Calculations on orthorhombic Rh₅Ga₂As (No. 55) (r2SCAN-relaxed structure, c < a < b) with LAK + Boltzmann transport with a constant mean free path (remark: the same calculation in r2SCAN missed its lab check) yield an ordinary Hall coefficient R0 at 295 K in a weak field parallel to a (negative for electron-like carriers) of 0.552 ×10⁻¹⁰ m³/C, an ordinary RH (B ∥ b, B → 0, 295 K) of 0.555 ×10⁻¹⁰ m³/C, a 295 K low-field ordinary Hall coefficient (B along c, electrons negative, holes positive) of 1.44 ×10⁻¹⁰ m³/C and a direction-averaged initial slope dρ_H/dB of the ordinary Hall resistivity at 295 K (negative if electron-like) of 0.848 ×10⁻¹⁰ m³/C. With LAK + Boltzmann transport with a constant mean free path, we obtain for AlB2-type MgB₂ (r2SCAN lattice parameters and atomic positions) (remark: the same calculation in r2SCAN missed its lab check) an ordinary Hall coefficient R0 at 295 K in a weak field parallel to a (negative for electron-like carriers) of 0.004 ×10⁻¹⁰ m³/C, a 295 K low-field ordinary Hall coefficient (B along c, electrons negative, holes positive) of 2.96 ×10⁻¹⁰ m³/C and a direction-averaged initial slope dρ_H/dB of the ordinary Hall resistivity at 295 K (negative if electron-like) of 0.989 ×10⁻¹⁰ m³/C. With r2SCAN + SOC + Boltzmann transport with a constant relaxation time, we obtain for orthorhombic La₂Ru₃Ge₅ (No. 72) (r2SCAN-relaxed structure, c < a < b) (remark: the same calculation in r2SCAN missed its lab check on Hall coefficients for a constant mean free path; so anisotropic that a polycrystal's value can lie far from the mean) an ordinary Hall coefficient R0 at 295 K in a weak field parallel to a (negative for electron-like carriers) of 9.14 ×10⁻¹⁰ m³/C, an ordinary RH (B ∥ b, B → 0, 295 K) of 48.7 ×10⁻¹⁰ m³/C, a 295 K low-field ordinary Hall coefficient (B along c, electrons negative, holes positive) of -0.201 ×10⁻¹⁰ m³/C and a direction-averaged initial slope dρ_H/dB of the ordinary Hall resistivity at 295 K (negative if electron-like) of 19.2 ×10⁻¹⁰ m³/C. With LAK + Boltzmann transport with a constant relaxation time, we obtain for OsAl (Pm-3m) (r2SCAN structure) (remark: the same calculation in r2SCAN missed its lab check on Hall coefficients for a constant mean free path) an ordinary Hall coefficient for ωcτ ≪ 1 at 295 K (RH < 0 for electrons) of 1.57 ×10⁻¹⁰ m³/C. Calculations on L12 Cu₃Au (No. 221) (r2SCAN lattice parameters and atomic positions) with r2SCAN + Boltzmann transport with a constant relaxation time (remark: this method missed its lab check on Hall coefficients for a constant mean free path; the mean Hall coefficient's sign depends on the scattering that is assumed) yield an ordinary Hall coefficient for ωcτ ≪ 1 at 295 K (RH < 0 for electrons) of 0.133 ×10⁻¹⁰ m³/C. With LAK + Boltzmann transport with a constant relaxation time, we obtain for triclinic Rh₃Ga₅ (No. 2) (r2SCAN-relaxed structure, a < b < c) (remark: the same calculation in r2SCAN missed its lab check on Hall coefficients for a constant mean free path; a component's sign depends on the scattering that is assumed) a direction-averaged initial slope dρ_H/dB of the ordinary Hall resistivity at 295 K (negative if electron-like) of 27.2 ×10⁻¹⁰ m³/C. With LAK + Boltzmann transport with a constant relaxation time, we obtain for Lu5In3 (P63/mcm) (r2SCAN structure) (remark: the same calculation in r2SCAN missed its lab check on Hall coefficients for a constant mean free path; a lower, magnetic state may exist; a component's sign depends on the scattering that is assumed) an ordinary Hall coefficient R0 at 295 K in a weak field parallel to a (negative for electron-like carriers) of -1.12 ×10⁻¹⁰ m³/C, a 295 K low-field ordinary Hall coefficient (B along c, electrons negative, holes positive) of 3.98 ×10⁻¹⁰ m³/C and a direction-averaged initial slope dρ_H/dB of the ordinary Hall resistivity at 295 K (negative if electron-like) of 0.583 ×10⁻¹⁰ m³/C. Calculations on RhZn13 (C2/m) (r2SCAN structure, axes c < b < a) with HSE06 + Boltzmann transport with a constant mean free path (remark: the same calculation in r2SCAN missed its lab check; a component's sign depends on the scattering that is assumed) yield a direction-averaged initial slope dρ_H/dB of the ordinary Hall resistivity at 295 K (negative if electron-like) of 0.936 ×10⁻¹⁰ m³/C. Calculations on YIrSi3 (I4mm) (r2SCAN structure) with r2SCAN + SOC + Boltzmann transport with a constant mean free path (remark: the same calculation in r2SCAN missed its lab check) yield an ordinary Hall coefficient R0 at 295 K in a weak field parallel to a (negative for electron-like carriers) of -0.214 ×10⁻¹⁰ m³/C, a 295 K low-field ordinary Hall coefficient (B along c, electrons negative, holes positive) of 0.559 ×10⁻¹⁰ m³/C and a direction-averaged initial slope dρ_H/dB of the ordinary Hall resistivity at 295 K (negative if electron-like) of 0.043 ×10⁻¹⁰ m³/C. With HSE06 + Boltzmann transport with a constant relaxation time, we obtain for tetragonal YRu₂Ge₂ (No. 139) (r2SCAN lattice parameters and atomic positions) (remark: the same calculation in r2SCAN missed its lab check on Hall coefficients for a constant mean free path) an ordinary Hall coefficient R0 at 295 K in a weak field parallel to a (negative for electron-like carriers) of 3.26 ×10⁻¹⁰ m³/C, a 295 K low-field ordinary Hall coefficient (B along c, electrons negative, holes positive) of -1.11 ×10⁻¹⁰ m³/C and a direction-averaged initial slope dρ_H/dB of the ordinary Hall resistivity at 295 K (negative if electron-like) of 1.81 ×10⁻¹⁰ m³/C. With HSE06 + Boltzmann transport with a constant relaxation time, we obtain for cubic Pt₇Cu (No. 225) (r2SCAN lattice parameters and atomic positions) (remark: the same calculation in r2SCAN missed its lab check on Hall coefficients for a constant mean free path; the mean Hall coefficient's sign depends on the scattering that is assumed) an ordinary Hall coefficient for ωcτ ≪ 1 at 295 K (RH < 0 for electrons) of -0.745 ×10⁻¹⁰ m³/C. Calculations on cubic Ag₂ScAl (No. 225) with RPBE + Boltzmann transport with electron-phonon scattering (remark: the same calculation in r2SCAN missed its lab check on Hall coefficients for a constant mean free path) yield an ordinary Hall coefficient for ωcτ ≪ 1 at 295 K (RH < 0 for electrons) of 0.710 ×10⁻¹⁰ m³/C and a μ_Hall (T = 295 K, e-ph scattering only) of 3.6 cm²/Vs. With r2SCAN + Boltzmann transport with a constant mean free path, we obtain for cubic Y₆Pt₁₃Al₄ (No. 229) (r2SCAN lattice parameters and atomic positions) (remark: this method missed its lab check) an ordinary Hall coefficient for ωcτ ≪ 1 at 295 K (RH < 0 for electrons) of 4.79 ×10⁻¹⁰ m³/C. With PBEsol + Boltzmann transport with a constant mean free path, we obtain for C14 WBe2 (P63/mmc) (r2SCAN structure) (remark: the same calculation in r2SCAN missed its lab check; the mean Hall coefficient's sign depends on the scattering that is assumed) an ordinary Hall coefficient R0 at 295 K in a weak field parallel to a (negative for electron-like carriers) of 2.66 ×10⁻¹⁰ m³/C, a 295 K low-field ordinary Hall coefficient (B along c, electrons negative, holes positive) of 4.62 ×10⁻¹⁰ m³/C and a direction-averaged initial slope dρ_H/dB of the ordinary Hall resistivity at 295 K (negative if electron-like) of 3.31 ×10⁻¹⁰ m³/C. Calculations on fcc ScH₂ (r2SCAN lattice parameters and atomic positions) with PBEsol + Boltzmann transport with a constant relaxation time (remark: the same calculation in r2SCAN missed its lab check on Hall coefficients for a constant mean free path) yield an ordinary Hall coefficient for ωcτ ≪ 1 at 295 K (RH < 0 for electrons) of 0.461 ×10⁻¹⁰ m³/C. With PBEsol + Boltzmann transport with a constant mean free path, we obtain for LaRhGe3 (I4mm) (r2SCAN structure) (remark: the same calculation in r2SCAN missed its lab check) an ordinary Hall coefficient R0 at 295 K in a weak field parallel to a (negative for electron-like carriers) of 1.04 ×10⁻¹⁰ m³/C, a 295 K low-field ordinary Hall coefficient (B along c, electrons negative, holes positive) of 4.14 ×10⁻¹⁰ m³/C and a direction-averaged initial slope dρ_H/dB of the ordinary Hall resistivity at 295 K (negative if electron-like) of 2.08 ×10⁻¹⁰ m³/C.